Computed values

PBEsol gives K4HfZrF12 [C2] a mean distance from Hf to its 8 nearest neighbours of 2.111 Å and a mean distance from Zr to its 8 nearest neighbours of 2.114 Å.